DFT results

bixbyite In$_{2}$O$_{3}$, carbon–zirconium defect pair (C$_{\mathrm{O}}$–Zr$_{\mathrm{In}}$); r2SCAN meta-GGA (remark: the host may rearrange around C_O–Zr_In(+5); C_O–Zr_In(+5) may not be converged); metastable (6+/5+) defect level above the top of the valence band -0.11 eV; metastable (5+/4+) defect level above the top of the valence band 1.12 eV
HfO$_{2}$ [Pca2$_{1}$], silicon–yttrium defect pair (Si$_{\mathrm{Hf}}$–Y$_{\mathrm{Hf}}$); PBE0 (remark: the host may rearrange around Si_Hf–Y_Hf(+1); the host may rearrange around Si_Hf–Y_Hf(+2)); (2+/+) defect level above the top of the valence band 0.80 eV
double perovskite TaNdSr$_{2}$O$_{6}$, fluorine at the oxygen position, 4e site at (0.18, 0.04, 0.27), most favorable growth conditions for the defect; r2SCAN with HSE06 band edges (remark: further charges may be stable); ΔE$_{f}$(q = +1) with the Fermi energy at the VBM -3.40 eV; ΔE$_{f}$(q = 0) with the Fermi energy at the VBM 1.44 eV
monoclinic ZrO2 [P21/c], Ca on Zr's site next to Sc on Zr's site; HSE06 hybrid DFT (remark: the host may rearrange around Ca_Zr–Sc_Zr(0); the host may rearrange around Ca_Zr(0)); association energy (energy released on pairing) for neutral pair from neutral constituents 0.85 eV
HfZr2IrAu2Al3 [Amm2], (011) surface, ending in Al over ZrIrAl, Al, Au and Hf and, on the other side, ending in Au over Zr; r2SCAN meta-GGA; γ$_{avg}$ 1.93 J/m²; mean surface stress (f$_{xx}$ + f$_{yy}$)/2 (tension positive) 1.4 N/m
HgSb2F12 [P-1]; r2SCAN+rVV10; theoretical band-gap energy 3.8 eV
NiZr$_{3}$O(021) slab [Cmcm], terminated by half a layer of Zr, with O beneath and, on the other side, terminated by half a layer of Zr, with Ni beneath; r2SCAN meta-GGA; γ$_{avg}$ 2.06 J/m²; mean surface stress (f$_{xx}$ + f$_{yy}$)/2 (tension positive) 1.9 N/m
ordered ZnSe$_{0.8}$S$_{0.2}$ [R3m], lithium at the zinc position, site at 0 0 0, multiplicity 3, Wyckoff letter a; r2SCAN with HSE06 band edges; (0/-) defect level above the top of the valence band 0.11 eV; (0/-) defect level below the bottom of the conduction band 2.34 eV